{"compound": "a-Al2O3 (7.2 F/nm²)", "system": "Al atom (in C2H6Al; bonded to 2 C, and to 2 F of the surface) of reacted AlMe3 (split into C2H6Al (on F) and CH3 (on Al)), coverage 0.90 per nm²", "method": "r2SCAN ΔSCF on r2SCAN+rVV10 geometries", "remark": "its lab check passed, but had no case like this; one small patch, and a learned potential made the glass; the surface is metastable, as it has a lower form; its calibration, in a metal, may not carry over; other products may be lower", "Al 2p3/2 binding energy (referenced to the vacuum level of the adsorbate-free surface, calibrated to one measured line) [eV]": 80.87}